Calculated properties

Crystal & Symmetry & Functional & Result \\
\hline
triclinic C$_{19}$H$_{10}$AuClF$_{4}$NPS & P$\bar{1}$, no. 2 & r2SCAN+rVV10 & Bader volume averaged over Cl sites 33.6 Å3; Bader volume averaged over F sites 15.6 Å3 \\
monoclinic B5 Cd1 K3 O10 & P2$_{1}$/c, no. 14 & DFT-r2SCAN & Bader volume averaged over K sites 19.9 Å3; Bader volume averaged over Cd sites 16.1 Å3; Bader volume averaged over B sites 1.6 Å3; Bader volume averaged over O sites 16.8 Å3 \\